First-principles data

amorphous HfO2 with 6.7×10¹⁴ OH/cm², reaction O-H* + TiCl4 → O-TiCl3* + HCl, 1.19 nm² cell
functional: rev-vdW-DF2//r²SCAN+rVV10
remark: not checked against measurements; one patch of a glass that a learned potential made
reaction energy (from the separated reactants to the adsorbed products): -1.36 eV
reaction energy (from the separated reactants to the separated products): -1.13 eV
desorption energy of the gaseous product: 0.24 eV

amorphous SiO2 with 4.1×10¹⁴ OH/cm², reaction Mo(CO)6 → Mo(CO)5* + CO at a full inhibitor layer of 2,2,6,6-tetramethyl-3,5-heptanedione (enol) (bound by Hthd + OH* → C11H19O2* + H2O; 1.4 per nm²), less one molecule per cell,, 1.45 nm² cell
functional: r²SCAN+rVV10
remark: not checked against measurements; one patch of a glass that a learned potential made; the slab has a lower form
reaction energy (from the separated reactants to the adsorbed products): 0.01 eV
reaction energy (from the separated reactants to the separated products): 0.28 eV

the reaction MoO(NH)Cl2* → MoOCl2* + NH* on Mo/N-terminated β-Mo2N(001)
functional: optB88-vdW//rev-vdW-DF2
remark: this method puts whole depositions too far uphill
reaction energy (each species adsorbed separately): 0.39 eV

the reaction SiH4* + I* → SiH3* + HI* on Mo(111)
functional: optB88-vdW//rev-vdW-DF2
remark: not checked against measurements
reaction energy (each species adsorbed separately): 0.86 eV